## 1L-WS$_2$/1L-ZrS$_3$
r2SCAN+rVV10 with HSE06 band edges results
remark: this method failed a lab check: barrier for holes
valence band lineup (bottom layer measured from the top layer): -0.744 eV

## monoclinic TaAs$_2$(20$\bar{1}$) on top of cubic TaN(100)
r2SCAN+rVV10 results
work of separation per unit area: 1.99 J m-2
shortest interfacial contact distance: 2.56 angstrom
work function difference (film minus the substrate): 1.99 eV

## monoclinic Sc$_2$Si$_2$O$_7$(110) on top of tetragonal AgAlS$_2$(101), lattice match 2
r2SCAN+rVV10 results
work of separation per unit area: 0.993 J m-2
shortest interfacial contact distance: 1.79 angstrom
interface dipole: -0.810 eV

## hexagonal VB$_2$(10$\bar{1}$1) on top of cubic Ca(100)
r2SCAN+rVV10 results
work of separation per unit area: 2.14 J m-2
shortest interfacial contact distance: 2.51 angstrom
work function difference (film minus the substrate): 1.89 eV

## orthorhombic BaCO$_3$(001)/trigonal HfS$_2$(0001) junction
r2SCAN+rVV10 with HSE06 band edges results
valence band lineup (film measured from the substrate): 0.414 eV
conduction band lineup (film measured from the substrate): 4.83 eV

## orthorhombic Ca$_2$GeO$_4$(100)/hexagonal ZnO(10$\bar{1}$0) junction
r2SCAN+rVV10 with HSE06 band edges results
valence band lineup (film measured from the substrate): -0.915 eV
conduction band lineup (film measured from the substrate): 2.02 eV

## cubic InSb(110) on top of orthorhombic AlTaO$_4$(010)
r2SCAN+rVV10 results
work of separation per unit area: 0.466 J m-2
shortest interfacial contact distance: 2.38 angstrom
interface dipole: -0.0959 eV

## cubic Al(111) on top of hexagonal Zr$_5$Al$_3$C(0001), lattice match 2
r2SCAN+rVV10 results
shortest interfacial contact distance: 2.05 angstrom

## orthorhombic Zr$_2$Se(010) on top of trigonal ZrS$_2$(0001)
r2SCAN+rVV10 results
shortest interfacial contact distance: 2.51 angstrom
interface dipole: -1.63 eV

## cubic Al(110) on top of cubic SrTe(100), lattice match 2
r2SCAN+rVV10 results
shortest interfacial contact distance: 2.89 angstrom
interface dipole: 1.02 eV

## orthorhombic Mo$_2$C(101) on top of rhombohedral KHoS$_2$(0001)
r2SCAN+rVV10 results
remark: this method failed a lab check: work of separation
work of separation per unit area: 0.739 J m-2

## cubic CuI(110)/tetragonal CuInS$_2$(101) junction
r2SCAN+rVV10 with HSE06 band edges results
valence band lineup (film measured from the substrate): 0.381 eV
conduction band lineup (film measured from the substrate): 1.75 eV
observed: the interface of CuI with CuInS2: valence band offset 0.1 eV (in size, core-level XPS)